DFT results

Calculations on As1 P1 Zr4 (Imma, No. 74) with vdW-DF3-opt2 (remark: doubtful: it includes the strain energy of another functional's geometry) yield an energy of mixing from Zr2As and Zr2P in the P4/nmm structure of 5.803 meV/atom.